Calculated properties

We ran RPBE on Mo at the Σ3 (112)[1-10] symmetric tilt grain boundary in fcc Cu (one solute atom per 0.63 nm²) (remark: only its sign in r2SCAN was checked against measurements) and found that its solute-induced change in the work of separation per solute atom in the Rice-Wang model, solute staying where cleavage leaves it (negative = embrittling) is 0.66 eV.